According to rev-vdW-DF2, XeF2 on TiN(111) terminated by a complete O layer in the following N positions, with H on one third of the O (coverage 1.08 per nm², reacted: split into Xe (unbound) and 2 × F (on Ti), 2 Xe-F bonds opened) (remark: not checked against measurements; an idealized termination) has a reaction energy for chemisorption from the gas, with reaction at the surface (negative = exothermic) of -6.16 eV.
At the r²SCAN+rVV10 level, Ti(NMe2)4 adsorbed on bare Ti(0001) (coverage 0.84 per nm², reacted: split into TiC8H22N4 (on Ti) and 2 × H (on Ti), 1 Ti-N and 3 C-H bonds opened and 1 Ti-C and 1 Ti-H bonds formed) (remark: this method missed its lab check; the slab's magnetism is unchecked; the slab's magnetism is probably much exaggerated; other products may be lower) shows a reaction energy for chemisorption from the gas, with reaction at the surface (negative = exothermic) of -7.25 eV.